When Ti₄CSb₂(001) surface (I4/mmm) (film thickness 21.0 Å) is calculated with MS-PBEl (remark: doubtful: it includes the strain energy of another functional's geometry), the surface energy is 0.71 J/m2.
When Mo(Ti) in ZrTi₂Te₆ (P3̄1m) (site fraction 1/6) is calculated with r²SCAN+rVV10, the density of states within about 0.4 eV of the Fermi level is 0.486 states/eV per atom.
We ran DFT-HSE06 on V(Fe)[0] in FeOBr (iron(III) oxybromide) (P2/c) (24-atom host supercell, chemical potentials taken from the elemental phases) (remark: doubtful: it includes the strain energy of another functional's geometry) and found that its formation energy is 7.59 eV.
We ran DFT-HSE06 on LaY₂ScO₆ (Cm) and found that its lattice constant a is 13.12 Å, its lattice constant b is 3.765 Å, its lattice constant c is 6.188 Å, its density is 5.471 g/cm³, its mean distance to the nearest neighbour is 2.167 Å and its β of the conventional cell is 114.7 °.
We ran DFT-r2SCAN on Rh₄NiSi₂(101̄1) surface (R3̄m) (film thickness 10.3 Å) and found that its magnetic moment is 0.25 μB/atom.
We ran MS1 on InAl₄AsSb₄(112̄0) surface (R3m) (film thickness 6.5 Å) and found that its ionization potential is 5.13 eV.
When V(Al)[0] (site 1 of 4) in ordered Sr₀.₇₅Ca₀.₂₅Al₂ (P3m1) (36-atom simulation cell) is calculated with BEEF-vdW, the density of states within about 0.4 eV of the Fermi level is 0.495 states/eV per atom.
When Se(Te) (next to 3 Pb and 3 Sn) in Pb₃SnTe₄ (R3̄m) (site fraction 1/16) is calculated with SCAN (remark: doubtful: it includes the strain energy of another functional's geometry), the substitution energy is -0.32 eV.
We ran DFT-PBEsol on Pt(Pd) in SrPdBi₂O₆ (R3) (site fraction 1/4) and found that its substitution energy is -0.43 eV.
We ran DFT-HSE06 on Re substituting for Mo in NbMoCr4 (F-43m) (1 in 4) (remark: doubtful: it includes the strain energy of another functional's geometry) and found that its substitution energy is -0.29 eV.
When Al₂NP (Cm) is calculated with TASK (remark: doubtful), the hole mass (harmonic mean over directions) is 0.466 m_e.
We ran DFT (LDA) on Co₂Ni(100) surface (I4/mmm) (film thickness 3.7 Å) and found that its magnetic moment is 1.41 μB/atom.